[r2SCAN+rVV10] a-SiN:H with 20 at.% H (Si44N62H26 model), reaction Si-N + HF → Si-F + H-N of one molecule with one Si-N bond, at one 1.76 Å bond picked as typical, with the attacked Si bonded to 4 N, and the leaving N to 1 H and 2 Si at angles of 103° and 121° to the bond, in the product (remark: the glass is a bond-switching model; the attacked bond doesn't fully break): q_Bader(attacked Si) = 3.12 e, Bader effective charge of the departing N atom = -1.77 e, net Bader charge on the reacting molecule's F = -0.88 e, Bader charge q(H) of the transferred atom = 0.50 e
[r2SCAN+rVV10] porous organosilicate glass (SiCOH) with two methyl groups to three Si (modelled as Si27C18O45H54), reaction Si-O + H2 → Si-H + H-O of one molecule with one Si-O bond, at one 1.61 Å bond picked as typical, with the attacked Si bonded to 4 O, and the leaving O to 2 Si at an angle of 143° to the bond, with the molecule beside it, before it reacts (remark: the glass is a bond-switching model): q_Bader(attacked Si) = 3.27 e, Bader effective charge of the departing O atom = -1.64 e, Bader charge on the attacking H atom of the molecule = -0.02 e, Bader charge q(H) of the transferred atom = 0.02 e
[r2SCAN+rVV10] hydrogenated amorphous silicon carbide (SiC:H) with 42% H (modelled as Si40C44H60), reaction Si-C + H2O → Si-OH + H-C of one molecule with one Si-C bond, at one 1.9 Å bond picked as typical, with the attacked Si bonded to 4 C, and the leaving C to 2 H and 2 Si at angles of 106°, 108° and 109° to the bond, with the molecule beside it, before it reacts (remark: the glass is a bond-switching model): q_Bader(attacked Si) = 2.76 e, Bader effective charge of the departing C atom = -1.40 e, net Bader charge on the reacting molecule's O = -1.24 e, Bader charge q(H) of the transferred atom = 0.61 e
[r2SCAN+rVV10] OSG (SiCOH) with a Si-CH2-Si to Si-O-Si ratio of 1:3 (Si32C16O48H32 cell), reaction Si-C + NH3 → Si-NH2 + H-C of one molecule with one Si-C bond, at the top of the barrier for cleaving one typical 1.87 Å bond between the attacked Si center with 2 O and 2 C ligands and a leaving C connected to 2 H and 2 Si at 109, 110 and 111 degrees to that bond (remark: the glass is a bond-switching model): q_Bader(attacked Si) = 3.04 e, Bader effective charge of the departing C atom = -1.20 e, net Bader charge on the reacting molecule's N = -1.48 e, Bader charge q(H) of the transferred atom = 0.44 e
[r2SCAN+rVV10] FSG dielectric (SiOF) with [F] = 7 at.% (Si36F8O68), reaction Si-F + H2O → Si-OH + HF of one molecule with one Si-F bond, at one 1.58 Å bond picked for a low transition state, with the attacked Si bonded to 1 F and 3 O, and the leaving F to 1 Si, in the product (remark: the glass is a bond-switching model): q_Bader(attacked Si) = 3.26 e, net Bader charge on the reacting molecule's O = -1.47 e
[r2SCAN+rVV10] hydrogenated amorphous silicon, with 10% H (modelled as H12Si108), reaction Si-H + H2 → Si-H + H2 of one molecule with one Si-H bond, at one 1.5 Å bond picked as typical, with the attacked Si bonded to H at 1.50, Si at 2.38, Si at 2.39 and Si at 2.41 Å, and the leaving H to 1 Si, at the transition state (remark: a learned potential made the glass; other bonds change too): q_Bader(attacked Si) = 0.66 e, Bader effective charge of the departing H atom = -0.32 e, Bader charge on the attacking H atom of the molecule = -0.48 e, Bader charge q(H) of the transferred atom = 0.05 e
[r2SCAN+rVV10] organosilicate glass (SiCOH) with CH3/Si = 1 (Si22C22O33H66 model), reaction Si-O + H2O → Si-OH + H-O of one molecule with one Si-O bond, at the transition state for one 1.62 Å bond selected for low TS energy, attacked Si coordinated to 3 O and 1 C, leaving O to 2 Si at 152° to that bond (remark: the glass is a bond-switching model): q_Bader(attacked Si) = 3.14 e, Bader effective charge of the departing O atom = -1.57 e, net Bader charge on the reacting molecule's O = -1.43 e, Bader charge q(H) of the transferred atom = 0.66 e
[r2SCAN+rVV10] organosilicate glass (SiCOH) with CH3/Si = 1/3 (Si30C10O55H30 model), reaction Si-O + HCl → Si-Cl + H-O of one molecule with one Si-O bond, one 1.62 Å bond taken as typical, in a 132° Si–O–Si linkage with 4 O on the attacked Si and 2 Si on the leaving-group O, on reaching the transition state (remark: the glass is a bond-switching model; the highest of 2 saddles): q_Bader(attacked Si) = 3.20 e, Bader effective charge of the departing O atom = -1.49 e, net Bader charge on the reacting molecule's Cl = -0.76 e, Bader charge q(H) of the transferred atom = 0.67 e